DFT results

As2SeS2 (1 0 0) surface (P21/c, no. 14), S-terminated, with As beneath by r2SCAN+rVV10 → cleavage energy E_cl 21.9 meV/Å^2, isotropic surface stress f (tensile positive) 0.2 N/m